{"formula": "Ba2Rh4Sb3As", "sg": "P-4m2", "xc": "DFT (r2SCAN)", "resistivity times mean free path along worst axis [×10⁻¹⁶ Ω m²]": 54.4, "spin polarisation of current [%]": 9}